Simulation summary

Calculations on intermetallic BaLa₃Ru₂ (P6/mmm, no. 191) with DFT (r2SCAN) yield a mass density of 6.89 g/cm³, an E_coh per atom of 4.53 eV/atom and a DOS at the Fermi level of 0.743 per eV per atom.

Calculations on intermetallic LuNi₄Sn (F-43m, no. 216) with DFT (PBE) yield a mass density of 10.19 g/cm³, a ΔE vs. competing phases of 3 meV/atom, an E_coh per atom of 4.79 eV/atom and a DOS at the Fermi level of 0.79 per eV per atom.

Calculations on Ac₂CoRu₃B₄ (actinium cobalt ruthenium boride) (C2, no. 5) with DFT (r2SCAN) yield a mass density of 9.39 g/cm³, a ΔE vs. competing phases of 13 meV/atom, an E_coh per atom of 6.01 eV/atom and a DOS at the Fermi level of 0.31 per eV per atom.

With DFT (r2SCAN), we obtain for K₂MgBr₄ (potassium magnesium bromide) (I4/mmm, no. 139) a mass density of 3.08 g/cm³, a ΔE vs. competing phases of 29 meV/atom and an E_coh per atom of 3.10 eV/atom.

Calculations on ScPS₄ (scandium thiophosphate) (C2/m, no. 12) with r2SCAN+rVV10 yield a mass density of 2.50 g/cm³, a ΔE vs. competing phases of 14 meV/atom and an E_coh per atom of 4.42 eV/atom.

Calculations on intermetallic LaZn₂ (Fd-3m, no. 227) with DFT (LDA) yield a mass density of 7.74 g/cm³ and a DOS at the Fermi level of 0.44 per eV per atom.

Calculations on D022 tantalum trialuminide with r2SCAN+rVV10 yield a mass density of 6.99 g/cm³, an E_coh per atom of 5.25 eV/atom and a DOS at the Fermi level of 0.16 per eV per atom. As measured, TaAl3 (I4/mmm) has a density of 7.02 g/cm³ (given as specific gravity) and a cohesive energy of 4.79 eV per atom (DO22, derived from heat of formation).

With r2SCAN+rVV10, we obtain for LiNdSe₂ (lithium neodymium selenide) (I4₁/amd, no. 141) a mass density of 5.12 g/cm³ and a ΔE vs. competing phases of 21 meV/atom.